[PBEsol] Co2Pd2Ni (I4mm, #107): v_L (polycrystal) = 5.662 km/s, polycrystalline transverse sound velocity = 2.928 km/s, Debye temperature from elastic wave velocities = 424.2 K
[MN12-SX] CaFe2O4-type calcium gallate: calculated band gap = 5.25 eV
[PBEsol] In2SnTe (Pmn2_1, #31): cell volume per atom = 36.0 Å³/atom
[PBEsol] Li2BaSiO4 (I-42m), on the lattice of Li2BaGeO4: average nearest-neighbour interatomic distance = 1.904 Å, ⟨d_NN⟩ (Si site, 4-fold coordination) = 1.665 Å
[rMS-RPBEl] Pt2Al (Pmma), -2% biaxial strain in the (100) plane: density of states N(E) averaged over approximately E_F ± 0.4 eV = 0.239 states/eV per atom
[r²SCAN] Pd2B (Pnnm, #58), -0.8% uniaxial deformation along [010]: density of states N(E) averaged over approximately E_F ± 0.2 eV = 0.264 states/eV per atom, energy relative to the unstrained structure = 0.196 meV per atom, σ (uniaxial, tension positive) = -0.604 GPa
[PBEsol+DMFT] CoNi4Ag3 (P4mm, #99), (100) in-plane biaxial strain of +3%: largest long-lived d-shell local moment in the paramagnetic state = 1.587 μB, largest instantaneous d-shell magnetic moment = 1.842 μB
[r²SCAN] SnCd3Se4 (I4/mmm, #139), (001) in-plane biaxial strain of -3%: strain along the (001) plane normal = 2.204 %
[r²SCAN] Co2PtNi2Al5 (I4mm, #107): cell volume per atom = 12.2 Å³/atom
[GFN1-xTB (tight binding)] WSSe (P3m1), -0.75% biaxial strain in the (0001) plane (remark: doubtful: it relaxed to a cell whose proportions differ from the given one's by over 8%): cell volume per atom = 17.5 Å³/atom
[r2SCAN+D3(BJ)] C4Cl4S3 (P-1, #2), at 4.5 GPa: longest center-to-vertex distance in the Cl coordination polyhedron = 2.063 Å, dilatation ΔV/V = -18.05 %
[MACE-MPA-0 (machine-learned potential)] Sc2CrMnCSi2 (Cm), Cm order with 33% unlike pairs: bulk modulus B_0 = 125 GPa
[PET-OMat-S (machine-learned potential)] IrCu4Ag4 (I4/mmm, #139) (remark: without LO-TO splitting): highest optical phonon frequency at Γ = 202 cm-1
[LDA] PuGa2 (P6/mmm, #191), (11-20) in-plane biaxial strain of +0.75%: magnetic moment = 1.79 μ_B/atom
[PET-OMat-S (machine-learned potential)] PdCuIn2Bi4 (P3m1): single-crystal elastic constant C44 = 6.74 GPa, Poisson's ratio (Hill) = 0.417, v_L (polycrystal) = 2.577 km/s, polycrystalline transverse sound velocity = 0.972 km/s, Debye temperature from elastic wave velocities = 108.7 K
[PBEsol] Cd3Zn2STe4 (Cm, #8): Voigt–Reuss–Hill shear modulus = 18.19 GPa, Young's modulus (Voigt–Reuss–Hill average) = 48.41 GPa, Poisson's ratio (Hill) = 0.331, v_L (polycrystal) = 3.552 km/s, polycrystalline transverse sound velocity = 1.787 km/s
[SevenNet-l3i5 (machine-learned potential)] Mn3Fe3Co2Ni2 (P4mm, #99), (001) in-plane biaxial strain of -0.75%: cell volume per atom = 10.9 Å³/atom
[LDA] CsReCl6 (R-3m, #166), at 2 GPa: density of states N(E) averaged over approximately E_F ± 0.2 eV = 0.612 states/eV per atom, spin polarization ratio near the Fermi energy = 77.67 %, max. atomic spin moment m_s = 1.434 μB
[LDA] TaNbC2 (Pm, #6) (remark: doubtful: it includes the strain energy of another functional's geometry): relative energy vs. P2/m ordering = 0.859 meV per atom
[r²SCAN] theta-tantalum nitride: a = 2.941 Å, c = 2.889 Å, density = 14.96 g/cm3, average nearest-neighbour interatomic distance = 2.229 Å, d_min(Ta–any atom) = 2.229 Å [expt.: a = 2.933, c = 2.864 Å (WC type, formed under pressure); TaN (phase not stated): density 14.1 g/cm³ (X-ray density)]
[rev-vdW-DF2] YAgSi (P-62m, #189): density of states N(E) averaged over approximately E_F ± 0.2 eV = 0.156 states/eV per atom
[PBEsol] PtAg3 (Pm-3m, #221): bulk modulus B_0 = 153 GPa
[AM05] KCO2H (Cmcm, #63), (100) in-plane biaxial strain of -1%: directionally averaged hole effective mass (harmonic mean) = 2.832 m0
[PET-MAD-S 1.6 (machine-learned potential)] KAuCdS2 (P2/c, #13): Voigt–Reuss–Hill shear modulus = 9.89 GPa, Young's modulus (Voigt–Reuss–Hill average) = 26.14 GPa, Poisson's ratio (Hill) = 0.321, v_L (polycrystal) = 2.677 km/s, polycrystalline transverse sound velocity = 1.375 km/s, Debye temperature from elastic wave velocities = 154.4 K
[HSE06] ZrMo6P4 (P-6m2, #187) (remark: doubtful: it includes the strain energy of another functional's geometry): formation energy from the elements = -0.64 eV per atom
[LDA] Sr2IrNi (R3m): density of states N(E) averaged over approximately E_F ± 0.2 eV = 1.173 states/eV per atom, avg. Fermi velocity v_F = 2.176 10⁵ m/s
[r²SCAN] In5PSb4 (Cmmm, #65): density = 6.572 g/cm3, average nearest-neighbour interatomic distance = 2.973 Å, a = 5.753 Å, b = 23.69 Å, c = 4.048 Å, ⟨d_NN⟩ (P site, 4-fold coordination) = 2.726 Å
[HSE06] zinc blende aluminum nitride, at 9 GPa (remark: doubtful): directionally averaged hole effective mass (harmonic mean) = 0.671 m0
[PBEsol] YNbNi2Sn2 (R3m, #160): electron band mass = 0.51 m0
[r2SCAN+D3(BJ)] Ge2H7N3O2 (P-1): electron band mass = 1.56 m0
[HSE06] paramontroseite vanadium dioxide (remark: doubtful): calculated band gap = 0.83 eV [expt.: VO2 (phase not stated): band gap 0.6 eV (approximate value)]
[PBEsol] SiSn (P6_3/mmc, #194): density of states N(E) averaged over approximately E_F ± 0.2 eV = 0.515 states/eV per atom, avg. Fermi velocity v_F = 10.66 10⁵ m/s, total-energy difference E − E_P3m1 = 179.8 meV per atom